Calculated properties

Formula, Space group, Functional, Result
CuMn3Sn2S8, "R3m, #160", r2SCAN, root-mean-square displacement of sulfur along the c axis at 298 K 0.097 Å; rms thermal displacement of S atoms normal to the c axis at 298 K 0.102 Å
Zr2Ti2C3, C2/m, r2SCAN, Zr a-axis RMS displacement at 298 K 0.051 Å; root mean square displacement (RMSD) of Zr along the crystallographic b axis at 298 K 0.050 Å; root-mean-square displacement of zirconium along the c axis at 298 K 0.053 Å; Ti a-axis RMS displacement at 298 K 0.055 Å; root mean square displacement (RMSD) of Ti along the crystallographic b axis at 298 K 0.057 Å; root-mean-square displacement of titanium along the c axis at 298 K 0.052 Å
Ca5GeSe6, "C2/m, #12", r2SCAN+rVV10, Ca a-axis RMS displacement at 298 K 0.098 Å; root mean square displacement (RMSD) of Ca along the crystallographic b axis at 298 K 0.098 Å; root-mean-square displacement of calcium along the c axis at 298 K 0.098 Å; Ge a-axis RMS displacement at 298 K 0.142 Å; root mean square displacement (RMSD) of Ge along the crystallographic b axis at 298 K 0.144 Å; root-mean-square displacement of germanium along the c axis at 298 K 0.145 Å
AlVW2O8, P2/c, r2SCAN+U, W a-axis RMS displacement at 298 K 0.050 Å; root mean square displacement (RMSD) of W along the crystallographic b axis at 298 K 0.052 Å; root-mean-square displacement of tungsten along the c axis at 298 K 0.051 Å; O a-axis RMS displacement at 298 K 0.066 Å; root mean square displacement (RMSD) of O along the crystallographic b axis at 298 K 0.069 Å; root-mean-square displacement of oxygen along the c axis at 298 K 0.069 Å
ordered Sr0.75Ca0.25S, "P4/mmm, #123", r2SCAN+rVV10, root-mean-square displacement of strontium along the c axis at 298 K 0.090 Å; rms thermal displacement of Sr atoms normal to the c axis at 298 K 0.087 Å; root-mean-square displacement of calcium along the c axis at 298 K 0.091 Å; rms thermal displacement of Ca atoms normal to the c axis at 298 K 0.105 Å; root-mean-square displacement of sulfur along the c axis at 298 K 0.091 Å; rms thermal displacement of S atoms normal to the c axis at 298 K 0.092 Å
Sr2InMoO6, "P21/c, #14", r2SCAN+U, Sr a-axis RMS displacement at 298 K 0.084 Å; root mean square displacement (RMSD) of Sr along the crystallographic b axis at 298 K 0.090 Å; root-mean-square displacement of strontium along the c axis at 298 K 0.086 Å; In a-axis RMS displacement at 298 K 0.060 Å; root mean square displacement (RMSD) of In along the crystallographic b axis at 298 K 0.062 Å; root-mean-square displacement of indium along the c axis at 298 K 0.062 Å
ordered CuBSe0.5S1.5, "C2, #5", r2SCAN, Cu a-axis RMS displacement at 298 K 0.097 Å; root mean square displacement (RMSD) of Cu along the crystallographic b axis at 298 K 0.099 Å; root-mean-square displacement of copper along the c axis at 298 K 0.093 Å; B a-axis RMS displacement at 298 K 0.076 Å; root mean square displacement (RMSD) of B along the crystallographic b axis at 298 K 0.077 Å; root-mean-square displacement of boron along the c axis at 298 K 0.077 Å
La2Zn2SbAsO2, "P4mm, #99", r2SCAN, root-mean-square displacement of arsenic along the c axis at 298 K 0.095 Å; rms thermal displacement of As atoms normal to the c axis at 298 K 0.104 Å; root-mean-square displacement of oxygen along the c axis at 298 K 0.102 Å; rms thermal displacement of O atoms normal to the c axis at 298 K 0.082 Å
In4As3P, Pmm2, r2SCAN+rVV10, P a-axis RMS displacement at 298 K 0.098 Å; root mean square displacement (RMSD) of P along the crystallographic b axis at 298 K 0.100 Å; root-mean-square displacement of phosphorus along the c axis at 298 K 0.102 Å
ZrSnSeS3, "Pmn21, #31", r2SCAN+rVV10, Se a-axis RMS displacement at 298 K 0.106 Å; root mean square displacement (RMSD) of Se along the crystallographic b axis at 298 K 0.110 Å; root-mean-square displacement of selenium along the c axis at 298 K 0.121 Å; S a-axis RMS displacement at 298 K 0.102 Å; root mean square displacement (RMSD) of S along the crystallographic b axis at 298 K 0.111 Å; root-mean-square displacement of sulfur along the c axis at 298 K 0.122 Å
Sm2Be2GeO7, "P-421m, #113", r2SCAN, root-mean-square displacement of samarium along the c axis at 298 K 0.066 Å; rms thermal displacement of Sm atoms normal to the c axis at 298 K 0.061 Å; root-mean-square displacement of beryllium along the c axis at 298 K 0.068 Å; rms thermal displacement of Be atoms normal to the c axis at 298 K 0.073 Å; root-mean-square displacement of germanium along the c axis at 298 K 0.058 Å; rms thermal displacement of Ge atoms normal to the c axis at 298 K 0.055 Å
SrIrIn2, Cmcm, r2SCAN, In a-axis RMS displacement at 298 K 0.092 Å; root mean square displacement (RMSD) of In along the crystallographic b axis at 298 K 0.110 Å; root-mean-square displacement of indium along the c axis at 298 K 0.090 Å
Sr4SeS3, C2/m, r2SCAN+rVV10, Sr a-axis RMS displacement at 298 K 0.091 Å; root mean square displacement (RMSD) of Sr along the crystallographic b axis at 298 K 0.090 Å; root-mean-square displacement of strontium along the c axis at 298 K 0.092 Å; Se a-axis RMS displacement at 298 K 0.091 Å; root mean square displacement (RMSD) of Se along the crystallographic b axis at 298 K 0.091 Å; root-mean-square displacement of selenium along the c axis at 298 K 0.090 Å
Ba4Gd2Cd3S10, "Cmc21, #36", r2SCAN+rVV10, Ba a-axis RMS displacement at 298 K 0.091 Å; root mean square displacement (RMSD) of Ba along the crystallographic b axis at 298 K 0.108 Å; root-mean-square displacement of barium along the c axis at 298 K 0.110 Å; Gd a-axis RMS displacement at 298 K 0.085 Å; root mean square displacement (RMSD) of Gd along the crystallographic b axis at 298 K 0.100 Å; root-mean-square displacement of gadolinium along the c axis at 298 K 0.095 Å
MgCoSiO4, Pnma, r2SCAN+U, Mg a-axis RMS displacement at 298 K 0.086 Å; root mean square displacement (RMSD) of Mg along the crystallographic b axis at 298 K 0.068 Å; root-mean-square displacement of magnesium along the c axis at 298 K 0.068 Å; Co a-axis RMS displacement at 298 K 0.068 Å; root mean square displacement (RMSD) of Co along the crystallographic b axis at 298 K 0.070 Å; root-mean-square displacement of cobalt along the c axis at 298 K 0.071 Å
Y2MnSnO6, R3, r2SCAN+U, root-mean-square displacement of yttrium along the c axis at 298 K 0.076 Å; rms thermal displacement of Y atoms normal to the c axis at 298 K 0.068 Å; root-mean-square displacement of manganese along the c axis at 298 K 0.086 Å; rms thermal displacement of Mn atoms normal to the c axis at 298 K 0.076 Å; root-mean-square displacement of tin along the c axis at 298 K 0.066 Å; rms thermal displacement of Sn atoms normal to the c axis at 298 K 0.060 Å